Ti4N3 (Cmmm, no. 65); HSE06; mean density of states in a window of roughly ±0.2 eV centred on E_F: 0.355 states/eV per atom